Computed values

| Formula | Space group | Case | Theory | Remark | Result | expt. |
|---|---|---|---|---|---|---|
| (001) B2C2Mg surface | Pnnm | 6.9 Å thin film | r2SCAN+D3(BJ) | - | E_surf 2.97 J/m2 | - |
| (010) Pb5S2SeTe2 surface | Imm2 | 6.2 Å thin film | DFT (PBEsol) | - | valence band maximum below the vacuum level 4.38 eV | - |
| rosiaite-type manganese(II) antimonate | - | neutral Mn self-interstitial, 27-atom supercell | PBEsol+SOC | - | total spin moment per cell 20 Bohr magnetons; largest single-site spin moment (m_max) 4.429 Bohr magnetons; maximum magnitude of the site-projected orbital moment 0.001 Bohr magnetons | - |
| (11-20) PtSbSr surface | P-6m2 | 6.8 Å thin film | DFT (r2SCAN) | - | WF 3.78 eV | - |
| (100) BeCd3Te4 surface | I-42m | 12.5 Å thin film | HSEsol | - | calculated Eg 1.44 eV | - |
| rutile germanium oxide | - | Se replacing Ge, 1 out of 16 | r2SCAN+rVV10 | - | calculated widest band gap in the vicinity of the Fermi level 2.188 eV; calculated highest occupied to lowest unoccupied eigenvalue gap 2.188 eV | undoped GeO2 (rutile, P42/mnm): band gap 4.68 eV |
| Al2Ga4P3Sb3 | P3m1 | Si replacing Ga (site 2 of 4), 1 out of 12 | DFT (r2SCAN) | - | lattice parameter a 4.120 Å; lattice parameter c 20.07 Å; ⟨d⟩ from the doped site to its 4 NNs 2.489 Å; ΔV_atom/V_atom 0.125 % | - |
| (001) SrSi2-type barium silicide surface | - | 11.7 Å thin film | DFT (r2SCAN) | - | WF 3.00 eV | - |
| (11-20) F6RuTl surface | R-3m | 7.7 Å thin film | hybrid DFT (HSE06) | - | total magnetic moment per atom 0.38 μ_B/atom | - |
| AlB2-type scandium diboride | - | Se replacing B, 1 out of 16 | DFT (LDA) | doubtful: it includes the strain energy of another functional's geometry | substitution energy E_sub 1.54 eV | - |
| (11-20) CoRh2Ru surface | R-3m | 4.0 Å thin film | DFT (r2SCAN) | doubtful | N(E) within ~0.2 eV of EF 1.135 states/eV per atom; spin polarisation near the Fermi level -18.10 %; largest single-site spin moment (m_max) 2.231 Bohr magnetons | - |
| Al3Ge2Sc3Zn | P31m | Ga replacing Ge, 1 out of 6 | HSE12s | - | N(E) within ~0.4 eV of EF 0.378 states/eV per atom | - |
| AlMoTi2 | - | thin film exposing the (110) face, thickness: approx. 14 Å | DFT (r2SCAN) | - | WF 4.60 eV | - |
| (010) AlMnSi surface | Pnma | 4.5 Å thin film | DFT (r2SCAN) | doubtful | WF 4.34 eV | - |
| Br6CsKU | F-43m | - | DFT (PBEsol) | - | total magnetic moment per atom 0.22 μ_B/atom | - |
| Al3Ga4N5P2 | Cm | - | hybrid DFT (HSE06) | - | calculated widest band gap in the vicinity of the Fermi level 0.352 eV; calculated highest occupied to lowest unoccupied eigenvalue gap 0.352 eV | - |
| AgPdSc2 | Fm-3m | neutral Sc antisite on the Pd site, 32-atom supercell | HISS | - | N(E) within ~0.4 eV of EF 0.547 states/eV per atom | - |
| (010) B2CaIr2 surface | Fddd | 4.6 Å thin film | DFT (PBEsol) | doubtful | N(E) within ~0.2 eV of EF 0.361 states/eV per atom | - |
| Cd4SeTe3 | Pm | neutral Cd antisite on the Te site (site 4 of 6), 32-atom supercell | rMS-RPBEl | - | calculated widest band gap in the vicinity of the Fermi level 0.288 eV; calculated highest occupied to lowest unoccupied eigenvalue gap 0.288 eV | - |
| PtS4Se2Sn2 | - | neutral Se vacancy (next to 1 Pt and 2 Sn) in a sheet, 27-atom supercell | hybrid DFT (HSE06) | - | height difference Δz between the highest and lowest atoms 3.346 Å; avg. 1NN radial relaxation around the defect (+ outward, − inward) 0.078 Å; maximum host-atom displacement 0.566 Å | - |
| (010) Ag2Se2SnTe surface | Cmc21 | 11.3 Å thin film | DFT (LDA) | - | CBM depth below vacuum 4.86 eV | - |
| (10-10) Ga2InNi2 surface | P-3m1 | 11.0 Å thin film | hybrid DFT (HSE06) | - | WF 4.73 eV | - |
| BeSeTe2Zn2 | Cm | - | PET-OMAD-S+D3(BJ) (machine-learned potential) | - | polycrystalline transverse sound velocity 2.242 km s⁻¹; ΘD (elastic) 261.0 K | - |
| CeCuOS | P4/nmm | neutral S self-interstitial, 32-atom supercell | DFT (PBEsol) | - | N(E) within ~0.4 eV of EF 1.647 states/eV per atom; spin polarisation near the Fermi level 61.70 %; total spin moment per cell 5.533 Bohr magnetons; largest single-site spin moment (m_max) 0.656 Bohr magnetons | - |